We ran AM05 on V₃Al [Pm3̄n] and found that its total magnetic moment per atom is 0.20 μ_B/atom.

When AlB₂N₃ [Cm] is calculated with r²SCAN+rVV10 (remark: without LO-TO splitting), the highest phonon wavenumber at q = 0 (without LO–TO splitting) is 1319 cm-1.

When Cs₂RbGaF₆ [C2/m] is calculated with PET-MAD-S 1.6+D3(BJ) (machine-learned potential), the ΔHf is -3.13 eV atom⁻¹.

We ran PBE0+SOC on Mg₂Zn₂S₃Te [Amm2] (uniaxially strained by -3.6% along [010]) and found that its computed minimum vertical band gap is 2.614 eV, its E_strain is 6.870 meV per atom and its longitudinal stress in uniaxial tension (+) or compression (−) is -2.621 GPa.

We ran PBEsol on MgCd2Zn2Te5 [Imm2] and found that its average electron effective mass is 0.09 m_0.

When BeZn4Se3Te2 [Imm2] is calculated with r²SCAN, the wavenumber of the lowest-lying optical phonon at the Brillouin zone centre (negative if imaginary) is 47.64 cm-1, the average high-frequency dielectric constant is 6.859 and the isotropically averaged refractive index n(λ → ∞) is 2.619.

When In₆GaSbAs₆ [R3m] is calculated with PET-OMAD-S (machine-learned potential), the ΔHf is -0.19 eV atom⁻¹.

We ran HSE06 on TiSi2S6 [P-31m] and found that its second-order elastic constant C44 is 77.83 GPa, its Poisson's ratio νH in the Hill approximation is 0.249, its polycrystalline longitudinal sound velocity is 7.993 km s⁻¹, its transverse wave speed cT in a polycrystalline solid is 4.621 km s⁻¹ and its Debye temperature from elastic wave velocities is 593.3 K.